First-principles data

Compound  Method  Remark  log₁₀ of the rate coefficient in cm³ molecule⁻¹ s⁻¹ at 100 °C in the high-pressure limit  log₁₀ of the rate coefficient in cm³ molecule⁻¹ s⁻¹ at 200 °C in the high-pressure limit  log₁₀ of the rate coefficient in cm³ molecule⁻¹ s⁻¹ at 300 °C in the high-pressure limit  log₁₀ of the rate coefficient in cm³ molecule⁻¹ s⁻¹ at 400 °C in the high-pressure limit
gas-phase reaction SiH2I2 + HN(CH3)2 → SiHI2N(CH3)2 + H2  transition-state theory with Eckart tunneling on r²SCAN-D4//ωB97X-D3(BJ)  the same calculation in ωB97M-V missed its lab check on rates  -28.3  -25.6  -23.8  -22.4